Computed values

LiSr15(O2)16 in Cm, (22-1)-oriented surface; r²SCAN (remark: perhaps lowered by a distortion); γ_surf 0.57 J m-2
LiV2Mo2O8(AsO4) in P21/c; r²SCAN+rVV10; largest atom-resolved magnetic moment 1.41 μB; μ0M 0.00 T; energy change from FM to the most stable non-FM ordering -5 meV per magnetic atom
CaO (quicklime) in P6_3/mmc; r²SCAN; ρ 3.38 g/cm3; cohesive energy 5.63 eV per atom; vs experiment: CaO (Fm-3m): cohesive energy 5.506 eV per atom (298 K, enthalpy of atomisation at 298.15 K); CaO (lime, Fm-3m): density 3.346 g/cm³ (single crystal, 298 K)
Ba2ZnHfGeO3 in P4/nmm; r²SCAN; mean atomic volume 18.1 Å³ per atom
KGd(CO3)2 in R-3; r²SCAN; formation energy from the elements -2.26 eV per atom
Rb6BaCa4Zr3O14 in C2/m; an optimally tuned hybrid (PBE-based, with a spin-orbit correction); calculated smallest vertical gap minus fundamental gap at the optimally tuned hybrid level 0.02 eV
LiCrSiO4 in Pnma; HSE (remark: the magnetic order is undecided); largest atom-resolved magnetic moment 2.46 μB; μ0M 0.00 T; energy change from FM to the most stable non-FM ordering -1 meV per magnetic atom
Ga7Se10 in I-4; r²SCAN+rVV10; calculated energy band gap 0.55 eV
BeGaSiBN4 in I-4, (103)-oriented surface; r²SCAN (remark: may be polar); γ_surf 2.90 J m-2
Cu3Ta4O12 in C2/m; r²SCAN+U; ρ 6.67 g/cm3; formation energy ΔEcp relative to the most competing phases 92 meV/atom
Mg3CdBeTe5 in P2_1; r²SCAN+rVV10; B0 43 GPa
ordered Cu2Te2.5S0.5 in Pmmn, (100)-oriented surface; r²SCAN; E_vac − EF 5.08 eV